monoclinic La₆Ca₃BC₂Ge₃ [C2/m, monoclinic] by GGA-PBEsol → density of states within about 0.4 eV of the Fermi level 0.463 states/eV per atom